Computed values

r²SCAN predicts that the point defect C_i in α-quartz silica [P3221] (total spin moment of 1 μB in the +1 charge state and 0 μB in the 0 charge state) (remark: one charge is never the lowest (negative U); the same atoms are lower as another defect; from an extrapolated curve; such barriers missed their lab check, and real ones can be far lower) has a ΔE_b for electron capture, q = +1 (classical, from potential energy curves along the configuration coordinate) of 2.27 eV.
r2SCAN on r2SCAN+rVV10 geometries gives a surface Mo atom (bonded to H and 10 Mo, and to Si of the adsorbate; 0.1 Å above the adsorbate-free surface's top heavy atom; one of 6 alike) beside intact adsorbed trisilylamine on adsorbate-free Mo(110) (0.89 nm⁻² coverage) (remark: partly dissociated, with a bond stretched by over 18%; at best metastable, as a reacted form is lower) a ground-state Bader charge of Mo of 0.16 e, a Bader charge on core-ionised Mo, counting the hole's positive charge of -0.33 e and an initial-state ΔBE(Mo 3d5/2) range across like atoms (max − min) of 0.21 eV.
r²SCAN gives the point defect As_N in wurtzite gallium nitride (charge-state-specific ground-state geometry) (remark: not checked against measurements) a minimum principal component of the elastic dipole tensor for q = 0 (positive = expansive) of 20.9 eV, an intermediate eigenvalue of the elastic dipole tensor in charge state 0 (positive for lattice expansion) of 20.9 eV and a maximum eigenvalue of the elastic dipole tensor P_ij for q = 0 (positive = expansive) of 21.8 eV.
HSE06 on r2SCAN+rVV10 geometries predicts that the AbA BcB CbC AcA polytype of 4-layer WS2 (stacking listed bottom to top, anions in uppercase) (remark: not checked against measurements) has a valence band maximum at the Γ point with respect to the top-surface vacuum level of -5.520 eV, a fraction of the VBM state localized on layer 1 from the bottom of 10 %, a fraction of the VBM state localized on layer 2 from the bottom of 40 %, a fraction of the VBM state localized on layer 3 from the bottom of 40 %, a fraction of the VBM state localized on layer 4 from the bottom of 10 % and an E_C(K) − E_vac,top of -3.801 eV.
RPBE predicts that O at the W(001)/TiN(001) coincidence interface (1 solute per 0.80 nm², 8:9 surface unit cell match, twist angle 45°, TiN strain -0.2% and -0.2%) (remark: the same calculation in r2SCAN missed its lab check; an idealized interface, with no sites tried inside the TiN) has a Rice-Wang change in cleavage work per impurity atom (negative when embrittling), impurity left on the TiN side of the cleaved interface of -0.36 eV.
r2SCAN-D4//PBE0-D3(BJ) gives the gas-phase reaction PH2(NEt2) → PH3 + EtN=CHMe (remark: not checked against measurements) a ΔH^‡(298 K), single step of 292.8 kJ/mol.
RPBE//r2SCAN+rVV10 gives the reaction SiH2Cl2(g) → SiH2Cl* + Cl* (dissociative adsorption; the two halves go to facing atoms of two dimer rows) at whichever two nearby dimer atoms give the lowest path (bare Si and bare Si) on clean strained-Si (001) surface (2×1, +3.0% in-plane strain) (surface cell area 2.51 nm²) (remark: r2SCAN+rVV10 missed its lab check on barriers; a bare dimer is flat rather than buckled in some state; a barrierless path may exist; on this stretched face a flat dimer may be lower) an apparent activation energy (TS relative to the separated reactants) of 0.47 eV and a barrier for the back reaction out of an intermediate of 1.82 eV.
DD-PBE0 on HSE06 geometries predicts that the point defect Ge_Zr in monoclinic zirconium dioxide [P21/c] (charge -1, spin 1/2, about C1 symmetry, nucleus: Ge with 3 O at 1.84 to 1.87 Å, part of the defect and with the most spin) (remark: this charge is never the stable one) has a C_Q(⁷³Ge) of 30.1 MHz and a local spin population from Voronoi analysis of 0.480 electrons.
r2SCAN+rVV10 predicts that an inhibitor layer of HCOOH (bound by HCOOH → CHO2* + ½ H2) on clean copper (111) surface (1.48 nm² supercell, coverage of 0.7 molecules/nm²) has a mean oxygen-copper bond length to the surface of 1.98 Å, a mean fragment charge (Bader) for the largest adsorbed piece of a molecule of -0.66 e and an inhibitor-induced change in the dipole moment of the cell, relative to the uninhibited surface, positive if its positive end points away from the surface of 0.10 e Å.
r2SCAN+rVV10//rev-vdW-DF2 gives the elementary step Mo(NH3)F* → Mo(NH2)F* + H* on β-Mo2N(001) (Mo/N termination) (remark: the same calculation in rev-vdW-DF2 missed its lab check) an E_a from the adsorbed reactant of 0.71 eV.
transition-state theory with Eckart tunneling on ωB97M-V//ωB97X-D3(BJ) gives the gas-phase reaction Ru(EtCp)(dmpd) + Si(OH)(NH2)3 → Ru(OSi(NH2)3)(EtCp) + Hdmpd (second reactant: a molecular model of a silanol on nitride; surface modeled: silicon nitride; Hdmpd: 2,4-dimethyl-1,3-pentadiene, dmpd: 2,4-dimethylpentadienyl) (remark: not checked against measurements; part of the path wasn't followed, so the barrier may be higher) a log₁₀ of the second-order rate constant (cm³ molecule⁻¹ s⁻¹) in the infinite-pressure limit at 100 °C of -28.0, a log₁₀ of the second-order rate constant (cm³ molecule⁻¹ s⁻¹) in the infinite-pressure limit at 200 °C of -25.6, a log₁₀ of the second-order rate constant (cm³ molecule⁻¹ s⁻¹) in the infinite-pressure limit at 300 °C of -24.0 and a log₁₀ of the second-order rate constant (cm³ molecule⁻¹ s⁻¹) in the infinite-pressure limit at 400 °C of -22.9.
r2SCAN on r2SCAN+rVV10 geometries predicts that a surface Ir atom (bonded to H and 9 Ir, and to Si of the adsorbate; 0.2 Å above the adsorbate-free surface's top heavy atom) beside reacted SiHCl3 (split into Cl2Si (on Ir), H (on Ir) and Cl (on Ir)) on bare Ir(111) (coverage 0.98 per nm²) (remark: other products may be lower) has a ground-state Bader charge of Ir of -0.46 e and a Bader charge on core-ionised Ir, counting the hole's positive charge of -0.58 e.
PBEsol ΔSCF on r2SCAN+rVV10 geometries predicts that a C atom (bonded to O, and to O and Ga of the surface) of intact adsorbed CO on amorphous InGaZnO4 with 6.9 OH per nm² (coverage 0.86 per nm²) (remark: not checked against measurements; one small patch, and a learned potential made the glass; the surface is metastable, as it has a lower form; at best metastable, as a reacted form is lower; a bond of the surface opens; less sure, as electrons probably drifted into a level that the hole pulls down) has a C 1s core-level shift (CLS) from the line of C bound to O in gas-phase CO of -4.14 eV.
LAK on r2SCAN geometries predicts that a Ga atom (bonded to 4 O and 1 H; to 4 O without the defect; 2.15 Å from the defect) at interstitial H (charge -1; as H on metal; nearest metals In at 1.8 Å, Ga at 2.1 Å, Ga at 3.1 Å, Ga at 3.4 Å and Ga at 3.7 Å) in indium gallium oxide (amorphous, 1 In per 2 Ga) (remark: such values missed their lab check; a learned potential made the glass; usually not the lowest form at this charge) has a ⁷¹Ga NMR quadrupolar coupling parameter C_Q of 18.1 MHz.
HSE06 on r2SCAN geometries predicts that an O vacancy (charge +1; the missing O was bonded to 1 In, 1 Ga and 2 Zn; nearest metals Ga at 1.7 Å, Zn at 2.3 Å, In at 2.4 Å, Zn at 2.5 Å and Zn at 3.3 Å) in amorphous In-Ga-Zn oxide (In:Ga:Zn = 4:1:1) (remark: not checked against measurements; a learned potential made the glass; it may ionize in a larger cell; this form is never the stable one in HSE06) has a standard deviation of the full EPR spectrum due to In, Ga and H hyperfine splittings of 71.3 mT, a standard deviation σ of the entire In, Ga and H hyperfine pattern in ESR after removing the nucleus with the largest contribution of 48.0 mT and a spin participation ratio (as a fraction of a cell of about 170 atoms) of 0.046.
r2SCAN-D4//ωB97X-D3(BJ) gives cleavage of the Te(SH)–SH bond in gas-phase Te(SH)2 (remark: not checked against measurements) a bond dissociation energy (BDE) at 0 K of 2.13 eV.
ωB97M-V//PBE0-D3(BJ) predicts that the gas-phase reaction WO3 → WO2 + O (remark: not checked against measurements; spin-contaminated) has a bond-breaking enthalpy at 298 K of 574.9 kJ/mol, a ΔG_r at 298 K and 1 bar of 532 kJ/mol, a ΔG_r at 500 K and 1 bar of 502 kJ/mol and a ΔG_r at 700 K and 1 bar of 473 kJ/mol.
r²SCAN gives Si3N4 (silicon nitride) [P63/m] (β-Si3N4 type, pure shear stress on the (01-10) plane in the [2-1-10] direction) a relative volume change at 1.4% shear strain of 0.0 %, a relative volume change at 3.5% shear strain of 0.0 %, a relative volume change at 7% shear strain of -0.2 %, a relative volume change at 10.5% shear strain of -0.4 %, a relative volume change at 14% shear strain of -0.8 % and a relative volume change at 17.5% shear strain of -1.3 %.
r²SCAN gives Bi-substituted Si (Fd-3m, dopant site fraction 3.12%, dopant density 1.5×10²¹ cm⁻³) (periodically repeated neutral dopants, lattice constants fixed at the undoped r2SCAN values, no SOC) (remark: the same calculation in HSE06 missed its lab check) a rigid-band electron optical effective mass of the undoped host at equal carrier density of 0.369 m0 and a bare plasma energy for the same number of electrons in the rigid bands of the undoped host of 2.41 eV.
ωB97M-V//r2SCAN+rVV10 gives BCl3 adsorbed on the clean m-HfO2(001) surface (intact molecule, surface coverage 0.95 nm^-2) (remark: not checked against measurements; the surface is metastable, as it has a lower form; at best metastable, as a reacted form is lower in r2SCAN+rVV10; a bond of the surface opens) an adsorption energy, defined as E(adsorbate/surface) − E(surface) − E(free adsorbate) of -3.11 eV.
r²SCAN gives a Zn atom (bonded to 4 O; 3.36 Å from the defect) at an O vacancy (charge +2; the missing O was bonded to 4 Zn; nearest metals Zn at 2.0 Å, Zn at 2.4 Å, Zn at 2.4 Å, Zn at 2.5 Å and Zn at 3.2 Å) in amorphous In-Zn oxide (In:Zn = 1:5) (remark: such values missed their lab check; a learned potential made the glass; includes a lasting rearrangement of the glass) a ⁶⁷Zn C_Q of 25.4 MHz and a quadrupolar asymmetry of 0.21.
LAK on r2SCAN geometries gives a Ga atom (neighbours O at 1.83, 1.91, 1.92 and 1.95 Å; nearest metal Zn at 2.78 Å; 1.81 Å from the defect) at an O vacancy (charge +1; the missing O was bonded to 2 Ga and 2 Zn; nearest metals Ga at 1.8 Å, Ga at 1.8 Å, Zn at 2.3 Å, Zn at 2.4 Å and Zn at 3.5 Å) in gallium zinc oxide (amorphous, 1 Ga per 1 Zn) (remark: not checked against measurements; a learned potential made the glass; the isotropic part lacks core polarization; this form is never the stable one in HSE06) an isotropic component of the ⁶⁹Ga hyperfine coupling tensor of 157 MHz, a principal ⁶⁹Ga hyperfine coupling constant of smallest magnitude of 144 MHz, a ⁶⁹Ga hyperfine principal value (intermediate in magnitude) of 147 MHz and a largest-magnitude principal value of the ⁶⁹Ga hyperfine tensor of 180 MHz.
HSE06 predicts that tetragonal P42/nmc ZrO2 with Mg substituting 3.12% of the cation sites and charge-compensating vacancies on 1.56% of the O sites (fully relaxed, single Zr31MgO63 SQS) (remark: not checked against measurements) has a tr(ε_∞)/3 of 4.67.
r2SCAN+rVV10 predicts that zinc blende Al0.83Sc0.17N doped with 33.3% Ga on the cation sites (fully relaxed, single Al24Ga16Sc8N48 SQS) has a V per cation of 22.62 Å³.